{"formula": "hexagonal Zr5AlSb3", "sg": "#193", "case": "neutral vacant Al site (Va(Al)), 36-atom cell, from the pure elements", "xc": "HSE", "remark": "doubtful: it includes the strain energy of another functional's geometry", "formation energy [eV]": 1.42}
{"formula": "trigonal ordered Sc0.25In0.25Al0.5N", "sg": "#156", "case": "neutral Li interstitial (Li(i)), 32-atom cell, from the pure elements", "xc": "GGA-PBEsol", "formation energy [eV]": 1.18}